We ran PBE+D3(BJ) on trigonal Sn₃SSe₅ (space group P3m1) (ε_biax = +2% in the (0001) plane) and found that its a is 3.889 Å, its unit-cell edge length c is 17.49 Å, its volumetric mass density is 5.678 g/cc, its ⟨d_NN⟩ is 2.723 Å, its minimum first-shell distance around Se is 2.738 Å and its first-shell Se bond distance (max.) is 2.746 Å. We ran PBE+U on hexagonal Eu₃Au₈Sn₄ (space group P6₃mc) and found that its largest local spin magnetic moment μ_spin is 6.740 μ_B. When monoclinic TiVGe₂Si₂ (space group C2) (shear strain of +3.6% between the [010] and [100] directions) is calculated with PET-MAD-S 1.6 (machine-learned potential), the strain energy is 6.166 meV/atom and the shearing stress (τ) is 3.859 GPa. When rhombohedral BiRuO₃ (space group R3c) is calculated with GGA-PBEsol, the mean atomic volume is 11.8 Å³ per atom.